When ScCd3MnO6 (R-3c) is calculated with PBE+U, the lattice parameter along the a axis is 9.328 Å and the length of lattice vector c is 10.97 Å.

When NbMoN2 (P-3m1) is calculated with PET-OMAD-S (machine-learned potential), the E<sub>f</sub> is -0.89 eV/atom.

When CdZnS<sub>2</sub> (P-4m2) (on the lattice of CdZnSe2) is calculated with GW (G₀W₀@PBE), the calculated direct band gap is 1.856 eV.

We ran DFT-r2SCAN on LiGaTe2 (R3m) (on the lattice of LiInTe2) and found that its lowest zone-centre optic mode frequency (negative when imaginary) is 41.02 1/cm.

When Cu<sub>2</sub>InGaO<sub>4</sub> (P-3m1) is calculated with DFT (LDA) (remark: doubtful), the harmonic mean of the directional hole effective masses is 2.830 m_e.

When CoNi<sub>3</sub>Si<sub>8</sub> (R-3m) is calculated with LAK (remark: doubtful: it includes the strain energy of another functional's geometry), the E<sub>f</sub> is -0.21 eV/atom.

When La2IrSn4 (Amm2) (+2% biaxial strain in the (010) plane) is calculated with SevenNet-0 (machine-learned potential), the atomic volume is 27.7 Å³/atom.

We ran DFT-HSE06 on Cs2CaH2Cl2 (P4/mmm) and found that its calculated direct band gap is 5.048 eV.

When Ti<sub>3</sub>VO<sub>8</sub> (P-4m2) (+3% uniaxial strain along [001]) is calculated with DFT (LDA), the magnetization M is 0.08 Bohr magnetons per atom.

When MnNiP2S6 (C2) is calculated with DFT-PBEsol (remark: doubtful: the gap is so narrow that the bands may be inverted), the electron effective mass m* is 1.09 m_e.

We ran GW (G₀W₀@PBE) on HfZrTiSiO<sub>8</sub> (I-4m2) (+2% biaxial strain in the (110) plane) and found that its calculated E<sub>g</sub> is 5.67 eV.

When Sr<sub>3</sub>Zr<sub>3</sub>Co<sub>2</sub>Ni<sub>2</sub> (Cm) is calculated with PET-OMat-S (machine-learned potential), the shear modulus (VRH average) is 20.99 GPa and the isotropic Young's modulus in the Voigt–Reuss–Hill (VRH) scheme is 53.55 GPa.

When LuInO<sub>3</sub> (Pnma) is calculated with PBE+D3, the atomic volume is 13.1 Å³/atom.

We ran PET-OMat-S (machine-learned potential) on Ru<sub>2</sub>FeV (Fm-3m) (on the lattice of Ru2FeSn) and found that its shear modulus (VRH average) is 68.63 GPa, its isotropic Young's modulus in the Voigt–Reuss–Hill (VRH) scheme is 180.5 GPa, its single-crystal elastic constant C11 is 253.4 GPa, its single-crystal elastic constant C12 is 116.7 GPa, its single-crystal elastic constant C44 is 68.82 GPa and its Poisson's ratio (Hill) is 0.315.

We ran rev-vdW-DF2 on GeSi<sub>5</sub>C<sub>5</sub>Sn (P3m1) (-1.2% biaxial strain in the (0001) plane) and found that its lattice parameter along the a axis is 3.053 Å, its length of lattice vector c is 18.89 Å, its calculated density is 4.266 g cm⁻³, its ⟨d<sub>NN</sub>⟩ is 1.956 Å, its d<sub>min</sub>(Ge–first shell) is 2.505 Å and its longest center-to-vertex distance in the Ge coordination polyhedron is 2.505 Å.

We ran DFT (LDA) on a sheet of Al2InGaTeSe3 (-1% biaxial strain in its plane) and found that its E<sub>strain</sub> is 1.764 meV per atom and its avg. in-plane σ<sub>2D</sub> (tension > 0) is -0.907 N/m.

When GaAl<sub>4</sub>P<sub>5</sub> (Cm) (+2% biaxial strain in the (001) plane, other dimensions held) is calculated with DFT-PBEsol, the ⟨d<sub>NN</sub>⟩ is 2.389 Å, the d<sub>min</sub>(Al–first shell) is 2.389 Å and the longest center-to-vertex distance in the Al coordination polyhedron is 2.407 Å.

When Y2ScInN4 (R3m) (-1.5% biaxial strain in the (0001) plane) is calculated with DFT-PBE, the harmonic mean of the directional hole effective masses is 0.435 m_e, the E<sub>strain</sub> is 7.580 meV per atom and the mean in-plane normal stress in the tension-positive convention is -5.978 GPa.

We ran DFT-PBEsol on CsFeS2 (Immm) (+3% biaxial strain in the (001) plane) and found that its magnetization M is 0.00 Bohr magnetons per atom.

We ran DFT-PBEsol on CoCuSi<sub>4</sub> (R-3m) (at 4 GPa) and found that its relative volume change is -2.502 %.

When Co3NiSi4 (R3) (-3% biaxial strain in the (0001) plane) is calculated with GFN1-xTB (tight binding), the E<sub>strain</sub> is 15.95 meV per atom and the mean in-plane normal stress in the tension-positive convention is -7.289 GPa.

We ran PW91 on Hg<sub>5</sub>S<sub>3</sub>Se<sub>2</sub> (R3m) (+2% biaxial strain in the (0001) plane) and found that its atomic volume is 29.1 Å³/atom.

We ran DFT (LDA) on AlBNP (P-6m2) (-4.5% uniaxial strain along [11-20], other dimensions held) and found that its E<sub>strain</sub> is 43.19 meV per atom and its uniaxial stress σ (positive in tension) is -22.58 GPa.

We ran DFT-PBE on GaB<sub>3</sub>P<sub>4</sub> (Amm2) (Ima2 order) (remark: doubtful: it includes the strain energy of another functional's geometry) and found that its energy relative to the P-43m ordering is 8.847 meV per atom.

We ran PET-OMAD-S (machine-learned potential) on ScAl2N3 (P3m1) (remark: without LO-TO splitting) and found that its highest-frequency Γ mode without LO–TO splitting is 766 1/cm.

When manganese monoselenide (R-3m) (+0.75% biaxial strain in the (0001) plane) is calculated with DFT-PBEsol, the magnetization M is 0.00 Bohr magnetons per atom.

We ran DFT-PBEsol on Li<sub>2</sub>ZnTiH<sub>8</sub> (P-1) (+1.5% uniaxial strain along [001]) and found that its lattice parameter along the a axis is 5.310 Å, its lattice constant b is 5.715 Å, its length of lattice vector c is 7.353 Å, its calculated density is 2.260 g cm⁻³, its ⟨d<sub>NN</sub>⟩ is 1.751 Å and its d<sub>min</sub>(H–first shell) is 1.575 Å.

We ran DFT-r2SCAN on NbVO<sub>5</sub> (Cm) (-3.6% biaxial strain in the (001) plane) and found that its electron effective mass m* is 2.03 m_e.

We ran optB88-vdW on a freestanding sheet of In<sub>2</sub>SeS (+0.5% biaxial strain in its plane) and found that its harmonic mean of the directional hole effective masses is 3.219 m_e.

We ran DFT-r2SCAN on CuCdGaO3 (P3m1) and found that its calculated density is 7.294 g cm⁻³, its ⟨d<sub>NN</sub>⟩ is 2.100 Å, its lattice parameter along the a axis is 3.064 Å, its length of lattice vector c is 8.224 Å and its average Ga-site bond length (6 nearest neighbors) is 2.047 Å.

When KLiTe<sub>2</sub> (P6<sub>3</sub>/mmc) is calculated with DFT-PBE, the E<sub>f</sub> is -0.69 eV/atom.

We ran DFT-PBEsol on ScNbC2 (R-3m) (+0.5% biaxial strain in the (0001) plane) and found that its atomic volume is 11.6 Å³/atom.